First-principles data

Task: estimate the r²SCAN result for the (010) surface of La3Mn2N5 [Immm] (film thickness 3.7 Å) (remark: not the ground state).
Answer: density of states within about 0.2 eV of the Fermi energy 0.328 states/eV per atom, spin polarisation near the Fermi level 41.09 % and largest atomic spin magnetic moment 2.755 μ_B